Simulation summary

With PET-MAD-S 1.6 (machine-learned potential), we obtain for GeHgTe₂ (space group R3̄m, no. 166) a min. optical phonon freq. at Γ (imag. as negative) of 14.22 cm^-1. Calculations on ScAlAs₂ (space group Pnma, no. 62) with MACE-MPA-0 (machine-learned potential) yield a min. optical phonon freq. at Γ (imag. as negative) of 53.33 cm^-1. With LDA, we obtain for Hg₂STe (space group P3m1, no. 156) a min. optical phonon freq. at Γ (imag. as negative) of 14.44 cm^-1. With SevenNet-l3i5 (machine-learned potential), we obtain for PbTi2SnS6 (space group P4/mmm) a min. optical phonon freq. at Γ (imag. as negative) of -138.7 cm^-1.